We ran r2SCAN on hexagonal WSSe [P-6m2] (under biaxial strain of +1% in the (0001) plane) and found that its hole mass (harmonic mean over directions) is 0.643 m_e.
We ran LAK on 1T-HfS2 [P-3m1] (+1.12% shear strain between [1-100] and [0001]) and found that its hole mass (harmonic mean over directions) is 0.682 m_e.
We ran LDA on tetragonal calcium titanate [P4mm] (constrained to the PbTiO3 lattice) (remark: doubtful) and found that its hole mass (harmonic mean over directions) is 1.468 m_e.
When rhombohedral zinc metastannate [R3c] (under biaxial strain of +3% in the (0001) plane) is calculated with r2SCAN (remark: doubtful), the hole mass (harmonic mean over directions) is 3.626 m_e.
When hexagonal titanium dioxide [P6222] (under biaxial strain of -2% in the (10-10) plane) is calculated with PBE (remark: doubtful), the hole mass (harmonic mean over directions) is 1.611 m_e. Measurements on unstrained TiO2 (anatase, I41/amd) find a hole mass of 0.8 m_e (298 K).
We ran PBE on tetragonal lead zirconate [I4/m] (constrained to the PbTiO3 lattice) and found that its hole mass (harmonic mean over directions) is 1.187 m_e.
We ran LDA on cubic ordered Mg0.5Hg0.5In2S4 [F-43m] and found that its hole mass (harmonic mean over directions) is 1.143 m_e.
We ran PBEsol+D3 on trigonal ordered ZnS0.5Se0.5 [P3m1] and found that its hole mass (harmonic mean over directions) is 0.335 m_e.
When monoclinic ordered Hf0.5Zr0.5O2 [Pc] is calculated with mBJ (remark: doubtful), the hole mass (harmonic mean over directions) is 2.721 m_e.
When monoclinic zirconium tetrachloride [P2/c] is calculated with r2SCAN (remark: doubtful), the hole mass (harmonic mean over directions) is 1.878 m_e.
When monoclinic ordered Hg0.5Zn0.5S [P2] is calculated with PBEsol, the hole mass (harmonic mean over directions) is 0.761 m_e.
When monoclinic Ga3PAs2 [Cc] is calculated with r2SCAN, the hole mass (harmonic mean over directions) is 0.159 m_e.